Task: estimate the r2SCAN+rVV10 result for C11H8IN3O (P-1).
Answer: average atomic basin volume of carbon from Bader analysis 9.5 Å3, average atomic basin volume of hydrogen from Bader analysis 5.6 Å3, average atomic basin volume of oxygen from Bader analysis 16.6 Å3, average atomic basin volume of nitrogen from Bader analysis 15.0 Å3 and average atomic basin volume of iodine from Bader analysis 44.9 Å3

Task: estimate the DFT (r2SCAN) result for gadolinium nickel carbide (GdNiC2) (Amm2, no. 38).
Answer: average atomic basin volume of gadolinium from Bader analysis 15.6 Å3, average atomic basin volume of nickel from Bader analysis 12.6 Å3 and average atomic basin volume of carbon from Bader analysis 10.8 Å3

Q: What does r2SCAN+rVV10 give for strontium cobalt zinc phosphide (SrCoZnP) (P4/nmm, no. 129)?
A: The average atomic basin volume of strontium from Bader analysis is 19.9 Å3, the average atomic basin volume of cobalt from Bader analysis is 11.6 Å3, the average atomic basin volume of zinc from Bader analysis is 25.7 Å3 and the average atomic basin volume of phosphorus from Bader analysis is 21.7 Å3.

Task: estimate the r2SCAN+rVV10 result for bismuth manganese telluride (Bi4MnTe7) (C2/m, no. 12).
Answer: average atomic basin volume of bismuth from Bader analysis 27.5 Å3, average atomic basin volume of manganese from Bader analysis 14.6 Å3 and average atomic basin volume of tellurium from Bader analysis 39.7 Å3